* As4 Hg1 In4 Se1 (R3m), electron carriers: r2SCAN + spin-orbit coupling (remark: The undoped crystal's own electrons and holes change the coefficient by 10 μV/K or more up to 10¹⁸ per cm³ at 600 K and up to 10¹⁹ at 900 K, and the second set's often at heavier doping and lower temperature too. Those values hang on the gap, and on giving electrons and holes the same relaxation time. r2SCAN usually makes a gap too narrow. HSE06 gives these bands a gap of 0.21 eV) Seebeck coefficient at 900 K and a carrier concentration of 1e+18 cm⁻³ -82 uV/K, Seebeck coefficient at 900 K and a carrier concentration of 1e+19 cm⁻³ -91 uV/K
* lithium monoarsenide (P2₁/c), free holes: HSE06 + spin-orbit coupling Seebeck coefficient at 900 K and a carrier concentration of 1e+18 cm⁻³ 558 uV/K, Seebeck coefficient at 900 K and a carrier concentration of 1e+19 cm⁻³ 432 uV/K, Seebeck coefficient at 900 K and a carrier concentration of 1e+20 cm⁻³ 240 uV/K, Seebeck coefficient at 900 K and a carrier concentration of 1e+21 cm⁻³ 86 uV/K
* Ag1 As1 Ca1 O4 (Cmcm), free holes: HSE06 + spin-orbit coupling Seebeck coefficient at 900 K and a carrier concentration of 1e+18 cm⁻³ 804 uV/K, Seebeck coefficient at 900 K and a carrier concentration of 1e+19 cm⁻³ 606 uV/K, Seebeck coefficient at 900 K and a carrier concentration of 1e+20 cm⁻³ 408 uV/K, Seebeck coefficient at 900 K and a carrier concentration of 1e+21 cm⁻³ 211 uV/K
* Ag5(AsO4)F2 (Amm2), electrons: HSE06 + spin-orbit coupling Seebeck coefficient at 900 K and a carrier concentration of 1e+18 cm⁻³ -504 uV/K, Seebeck coefficient at 900 K and a carrier concentration of 1e+19 cm⁻³ -312 uV/K, Seebeck coefficient at 900 K and a carrier concentration of 1e+20 cm⁻³ -136 uV/K
* SrMg2Sb2 (P-3m1), holes: HSE06 + spin-orbit coupling Seebeck coefficient at 900 K and a carrier concentration of 1e+18 cm⁻³ 579 uV/K, Seebeck coefficient at 900 K and a carrier concentration of 1e+19 cm⁻³ 384 uV/K, Seebeck coefficient at 900 K and a carrier concentration of 1e+20 cm⁻³ 198 uV/K, Seebeck coefficient at 900 K and a carrier concentration of 1e+21 cm⁻³ 71 uV/K
* Ca1 O6 Si1 Te1 (P312), electron carriers: HSE06 + spin-orbit coupling Seebeck coefficient at 900 K and a carrier concentration of 1e+18 cm⁻³ -566 uV/K, Seebeck coefficient at 900 K and a carrier concentration of 1e+19 cm⁻³ -369 uV/K, Seebeck coefficient at 900 K and a carrier concentration of 1e+20 cm⁻³ -184 uV/K, Seebeck coefficient at 900 K and a carrier concentration of 1e+21 cm⁻³ -56 uV/K
* strontium zirconium selenide (Pnma), free holes: HSE06 + spin-orbit coupling Seebeck coefficient at 900 K and a carrier concentration of 1e+18 cm⁻³ 294 uV/K, Seebeck coefficient at 900 K and a carrier concentration of 1e+19 cm⁻³ 352 uV/K, Seebeck coefficient at 900 K and a carrier concentration of 1e+20 cm⁻³ 181 uV/K, Seebeck coefficient at 900 K and a carrier concentration of 1e+21 cm⁻³ 66 uV/K
* rock-salt LaAs (Fm-3m), electrons: HSE06 + spin-orbit coupling Seebeck coefficient at 900 K and a carrier concentration of 1e+18 cm⁻³ -46 uV/K, Seebeck coefficient at 900 K and a carrier concentration of 1e+19 cm⁻³ -52 uV/K, Seebeck coefficient at 900 K and a carrier concentration of 1e+20 cm⁻³ -90 uV/K, Seebeck coefficient at 900 K and a carrier concentration of 1e+21 cm⁻³ -56 uV/K
* monoclinic sodium hexafluoroscandate, free holes: r2SCAN + spin-orbit coupling (remark: The holes are so heavy that they may hop rather than move in bands, which the calculation assumes) Seebeck coefficient at 900 K and a carrier concentration of 1e+18 cm⁻³ 1002 uV/K, Seebeck coefficient at 900 K and a carrier concentration of 1e+19 cm⁻³ 804 uV/K, Seebeck coefficient at 900 K and a carrier concentration of 1e+20 cm⁻³ 606 uV/K, Seebeck coefficient at 900 K and a carrier concentration of 1e+21 cm⁻³ 408 uV/K
* KAl₂(PO₄)₂F·4H₂O (Pba2), electron carriers: r2SCAN + spin-orbit coupling Seebeck coefficient at 900 K and a carrier concentration of 1e+18 cm⁻³ -561 uV/K, Seebeck coefficient at 900 K and a carrier concentration of 1e+19 cm⁻³ -364 uV/K, Seebeck coefficient at 900 K and a carrier concentration of 1e+20 cm⁻³ -178 uV/K
* Ge1 Hf1 Pt1 (Pnma), electron carriers: r2SCAN + spin-orbit coupling (remark: The undoped crystal's own electrons and holes change the coefficient by 10 μV/K or more up to 10²⁰ per cm³ at 300 K, up to 10²⁰ at 600 K and up to 10²¹ at 900 K, and the second set's often at heavier doping and lower temperature too. Those values hang on the overlap, and on giving electrons and holes the same relaxation time. HSE06 gives these bands no gap) Seebeck coefficient at 900 K and a carrier concentration of 1e+18 cm⁻³ -23 uV/K, Seebeck coefficient at 900 K and a carrier concentration of 1e+19 cm⁻³ -25 uV/K, Seebeck coefficient at 900 K and a carrier concentration of 1e+20 cm⁻³ -38 uV/K, Seebeck coefficient at 900 K and a carrier concentration of 1e+21 cm⁻³ -77 uV/K
* Ca1 Na2 O12 P4 (P4/nbm), electron carriers: HSE06 + spin-orbit coupling Seebeck coefficient at 900 K and a carrier concentration of 1e+18 cm⁻³ -551 uV/K, Seebeck coefficient at 900 K and a carrier concentration of 1e+19 cm⁻³ -354 uV/K, Seebeck coefficient at 900 K and a carrier concentration of 1e+20 cm⁻³ -171 uV/K
* silver mercuric iodide (I4̄), electron carriers: HSE06 + spin-orbit coupling Seebeck coefficient at 900 K and a carrier concentration of 1e+18 cm⁻³ -488 uV/K, Seebeck coefficient at 900 K and a carrier concentration of 1e+19 cm⁻³ -295 uV/K, Seebeck coefficient at 900 K and a carrier concentration of 1e+20 cm⁻³ -143 uV/K, Seebeck coefficient at 900 K and a carrier concentration of 1e+21 cm⁻³ -66 uV/K
* MoAlB MAB phase, free holes: HSE06 + spin-orbit coupling Seebeck coefficient at 900 K and a carrier concentration of 1e+18 cm⁻³ -18 uV/K, Seebeck coefficient at 900 K and a carrier concentration of 1e+19 cm⁻³ -18 uV/K, Seebeck coefficient at 900 K and a carrier concentration of 1e+20 cm⁻³ -17 uV/K, Seebeck coefficient at 900 K and a carrier concentration of 1e+21 cm⁻³ -10 uV/K
* CaPd3Ti4O12 (Im-3), holes: HSE06 + spin-orbit coupling (remark: The holes are so heavy that they may hop rather than move in bands, which the calculation assumes) Seebeck coefficient at 900 K and a carrier concentration of 1e+18 cm⁻³ 856 uV/K, Seebeck coefficient at 900 K and a carrier concentration of 1e+19 cm⁻³ 658 uV/K, Seebeck coefficient at 900 K and a carrier concentration of 1e+20 cm⁻³ 459 uV/K, Seebeck coefficient at 900 K and a carrier concentration of 1e+21 cm⁻³ 261 uV/K
* As1 In1 Se3 (Cmc2₁), free holes: r2SCAN + spin-orbit coupling (remark: The undoped crystal's own electrons and holes change the coefficient by 10 μV/K or more up to 10¹⁸ per cm³ at 900 K, and the second set's often at heavier doping and lower temperature too. Those values hang on the gap, and on giving electrons and holes the same relaxation time. r2SCAN usually makes a gap too narrow. HSE06 gives these bands a gap of 1.12 eV) Seebeck coefficient at 900 K and a carrier concentration of 1e+18 cm⁻³ 403 uV/K, Seebeck coefficient at 900 K and a carrier concentration of 1e+19 cm⁻³ 508 uV/K, Seebeck coefficient at 900 K and a carrier concentration of 1e+20 cm⁻³ 317 uV/K, Seebeck coefficient at 900 K and a carrier concentration of 1e+21 cm⁻³ 133 uV/K
* B12 Br1 Cs3 H12 (R3̄m), electron carriers: HSE06 + spin-orbit coupling Seebeck coefficient at 900 K and a carrier concentration of 1e+18 cm⁻³ -532 uV/K, Seebeck coefficient at 900 K and a carrier concentration of 1e+19 cm⁻³ -337 uV/K, Seebeck coefficient at 900 K and a carrier concentration of 1e+20 cm⁻³ -164 uV/K
* Tm2CdGe2 (P4/mbm), holes: HSE06 Seebeck coefficient at 900 K and a carrier concentration of 1e+18 cm⁻³ 6 uV/K, Seebeck coefficient at 900 K and a carrier concentration of 1e+19 cm⁻³ 6 uV/K, Seebeck coefficient at 900 K and a carrier concentration of 1e+20 cm⁻³ 6 uV/K, Seebeck coefficient at 900 K and a carrier concentration of 1e+21 cm⁻³ 7 uV/K
* Bi1 O6 Y3 (R3̄), electron carriers: HSE06 + spin-orbit coupling (remark: The electrons are so heavy that they may hop rather than move in bands, which the calculation assumes) Seebeck coefficient at 900 K and a carrier concentration of 1e+18 cm⁻³ -756 uV/K, Seebeck coefficient at 900 K and a carrier concentration of 1e+19 cm⁻³ -557 uV/K, Seebeck coefficient at 900 K and a carrier concentration of 1e+20 cm⁻³ -358 uV/K, Seebeck coefficient at 900 K and a carrier concentration of 1e+21 cm⁻³ -149 uV/K
* Ir1 P1 Sr1 (P2₁3), free holes: r2SCAN + spin-orbit coupling (remark: The undoped crystal's own electrons and holes change the coefficient by 10 μV/K or more up to 10²¹ per cm³ at 300 K, up to 10²¹ at 600 K and up to 10²¹ at 900 K, and the second set's often at heavier doping and lower temperature too. Those values hang on the overlap, and on giving electrons and holes the same relaxation time. r2SCAN can close a real gap. HSE06 gives these bands no gap) Seebeck coefficient at 900 K and a carrier concentration of 1e+18 cm⁻³ 9 uV/K, Seebeck coefficient at 900 K and a carrier concentration of 1e+19 cm⁻³ 9 uV/K, Seebeck coefficient at 900 K and a carrier concentration of 1e+20 cm⁻³ 9 uV/K, Seebeck coefficient at 900 K and a carrier concentration of 1e+21 cm⁻³ 12 uV/K
* Sr-hardystonite (distrontium zinc disilicate), electron carriers: HSE06 + spin-orbit coupling Seebeck coefficient at 900 K and a carrier concentration of 1e+18 cm⁻³ -532 uV/K, Seebeck coefficient at 900 K and a carrier concentration of 1e+19 cm⁻³ -336 uV/K, Seebeck coefficient at 900 K and a carrier concentration of 1e+20 cm⁻³ -155 uV/K
* Ba3SrCa2Te6 (C2/m), holes: HSE06 + spin-orbit coupling Seebeck coefficient at 900 K and a carrier concentration of 1e+18 cm⁻³ 609 uV/K, Seebeck coefficient at 900 K and a carrier concentration of 1e+19 cm⁻³ 412 uV/K, Seebeck coefficient at 900 K and a carrier concentration of 1e+20 cm⁻³ 222 uV/K, Seebeck coefficient at 900 K and a carrier concentration of 1e+21 cm⁻³ 74 uV/K
* Ba1 Cu1 Er1 S3 (Cmcm), electron carriers: r2SCAN + spin-orbit coupling Seebeck coefficient at 900 K and a carrier concentration of 1e+18 cm⁻³ -579 uV/K, Seebeck coefficient at 900 K and a carrier concentration of 1e+19 cm⁻³ -382 uV/K, Seebeck coefficient at 900 K and a carrier concentration of 1e+20 cm⁻³ -193 uV/K
* tellurium(VI) oxide (Pnma), free holes: HSE06 + spin-orbit coupling Seebeck coefficient at 900 K and a carrier concentration of 1e+18 cm⁻³ 850 uV/K, Seebeck coefficient at 900 K and a carrier concentration of 1e+19 cm⁻³ 652 uV/K, Seebeck coefficient at 900 K and a carrier concentration of 1e+20 cm⁻³ 454 uV/K, Seebeck coefficient at 900 K and a carrier concentration of 1e+21 cm⁻³ 257 uV/K
* Ag2 Cd1 S3 Se1 Si1 (Cm), electron carriers: HSE06 + spin-orbit coupling Seebeck coefficient at 900 K and a carrier concentration of 1e+18 cm⁻³ -439 uV/K, Seebeck coefficient at 900 K and a carrier concentration of 1e+19 cm⁻³ -246 uV/K, Seebeck coefficient at 900 K and a carrier concentration of 1e+20 cm⁻³ -92 uV/K
* In1 S5 Sc1 Sr2 (Cmc2₁), free holes: r2SCAN + spin-orbit coupling Seebeck coefficient at 900 K and a carrier concentration of 1e+18 cm⁻³ 715 uV/K, Seebeck coefficient at 900 K and a carrier concentration of 1e+19 cm⁻³ 517 uV/K, Seebeck coefficient at 900 K and a carrier concentration of 1e+20 cm⁻³ 323 uV/K, Seebeck coefficient at 900 K and a carrier concentration of 1e+21 cm⁻³ 155 uV/K
* B1 Br1 Mg2 N2 (C2/c), electron carriers: HSE06 + spin-orbit coupling Seebeck coefficient at 900 K and a carrier concentration of 1e+18 cm⁻³ -500 uV/K, Seebeck coefficient at 900 K and a carrier concentration of 1e+19 cm⁻³ -305 uV/K, Seebeck coefficient at 900 K and a carrier concentration of 1e+20 cm⁻³ -130 uV/K
* double perovskite Ba₂HoSbO₆, free holes: r2SCAN + spin-orbit coupling Seebeck coefficient at 900 K and a carrier concentration of 1e+18 cm⁻³ 848 uV/K, Seebeck coefficient at 900 K and a carrier concentration of 1e+19 cm⁻³ 649 uV/K, Seebeck coefficient at 900 K and a carrier concentration of 1e+20 cm⁻³ 451 uV/K, Seebeck coefficient at 900 K and a carrier concentration of 1e+21 cm⁻³ 252 uV/K
* As2 Ba1 In2 (P2/m), electron carriers: r2SCAN + spin-orbit coupling (remark: The undoped crystal's own electrons and holes change the coefficient by 10 μV/K or more up to 10¹⁸ per cm³ at 900 K, and the second set's often at heavier doping and lower temperature too. Those values hang on the gap, and on giving electrons and holes the same relaxation time. r2SCAN usually makes a gap too narrow. HSE06 gives these bands a gap of 0.67 eV) Seebeck coefficient at 900 K and a carrier concentration of 1e+18 cm⁻³ -261 uV/K, Seebeck coefficient at 900 K and a carrier concentration of 1e+19 cm⁻³ -243 uV/K, Seebeck coefficient at 900 K and a carrier concentration of 1e+20 cm⁻³ -136 uV/K
* Ag1 As1 O3 (C2/m), free holes: r2SCAN + spin-orbit coupling (remark: The undoped crystal's own electrons and holes change the coefficient by 10 μV/K or more up to 10¹⁹ per cm³ at 900 K, and the second set's often at heavier doping and lower temperature too. Those values, of which some even have their sign reversed, hang on the gap, and on giving electrons and holes the same relaxation time. r2SCAN usually makes a gap too narrow. HSE06 gives these bands a gap of 1.97 eV) Seebeck coefficient at 900 K and a carrier concentration of 1e+18 cm⁻³ -4 uV/K, Seebeck coefficient at 900 K and a carrier concentration of 1e+19 cm⁻³ 530 uV/K, Seebeck coefficient at 900 K and a carrier concentration of 1e+20 cm⁻³ 360 uV/K, Seebeck coefficient at 900 K and a carrier concentration of 1e+21 cm⁻³ 171 uV/K
* barium yttrium niobate (Fm3̄m), electron carriers: r2SCAN + spin-orbit coupling Seebeck coefficient at 900 K and a carrier concentration of 1e+18 cm⁻³ -775 uV/K, Seebeck coefficient at 900 K and a carrier concentration of 1e+19 cm⁻³ -577 uV/K, Seebeck coefficient at 900 K and a carrier concentration of 1e+20 cm⁻³ -378 uV/K, Seebeck coefficient at 900 K and a carrier concentration of 1e+21 cm⁻³ -182 uV/K
* Ag2 Cd1 S2 Se2 Si1 (Fmm2), electron carriers: r2SCAN + spin-orbit coupling Seebeck coefficient at 900 K and a carrier concentration of 1e+18 cm⁻³ -412 uV/K, Seebeck coefficient at 900 K and a carrier concentration of 1e+19 cm⁻³ -228 uV/K, Seebeck coefficient at 900 K and a carrier concentration of 1e+20 cm⁻³ -85 uV/K